With DFT-PBEsol, we obtain for Al2O6SrTi (space group P4/mmm) (using the SrAl2HfO6 cell parameters) an incompressibility of 186 GPa.
Calculations on AsBInN (space group R3m) (using the InBNP cell parameters) with DFT-PBEsol yield an incompressibility of 166 GPa.